With SevenNet-0 (machine-learned potential), we obtain for Cl3CsCu2 (space group Cmcm, No. 63) an enthalpy of formation of -1.04 eV per atom.
With DFT (LDA), we obtain for S3TeTi2 (space group P3m1, No. 156) (remark: doubtful: it includes the strain energy of another functional's geometry) an enthalpy of formation of -1.13 eV per atom.
Calculations on ZrV2SSe5 (space group P3m1) with r2SCAN+rVV10 (remark: doubtful: it includes the strain energy of another functional's geometry) yield an enthalpy of formation of -1.08 eV per atom.
Calculations on InLiMoO4 (space group Cm, No. 8) with DFT (LDA) (remark: doubtful: it includes the strain energy of another functional's geometry) yield an enthalpy of formation of -1.94 eV per atom.
Calculations on MoFeNi2P2 (space group Amm2) with SevenNet-0 (machine-learned potential) yield an enthalpy of formation of -0.56 eV per atom.
Calculations on AsBiCu4 (space group P4mm, No. 99) with DFT (LDA) (remark: doubtful: it includes the strain energy of another functional's geometry) yield an enthalpy of formation of 0.12 eV per atom.
Calculations on Al9CoY (space group P63/mmc, No. 194) with DFT-PBE yield an enthalpy of formation of -0.25 eV per atom.
With DFT-PBEsol, we obtain for Al2LuS6Sc (space group P21/c, No. 14) an enthalpy of formation of -1.42 eV per atom.